Computed values

formula	system	theory	remark	binding energy Eb of the hafnium 4f7/2 level with respect to the vacuum level of the surface without adsorbates (calibrated to one measured line) [eV]
hydroxylated monoclinic HfO2(-111), with 2.3 terminal OH and 2.3 bridging OH per nm²	Hf atom (in C8H18HfO2; bonded to 2 O, and to 3 O of the surface) of the adsorbed product of the step O-H* + O-Hf(OtBu)3* → (O)2Hf(OtBu)2* + tBuOH (earlier: Hf(OtBu)4 binds at O-H and loses OtBu as tBuOH), coverage 0.76 per nm²	PBEsol ΔSCF on r2SCAN+rVV10 geometries	its lab check passed, but had no case like this; its calibration, in a metal, may not carry over; the product may have lower forms; less sure for a transition metal in a compound	20.66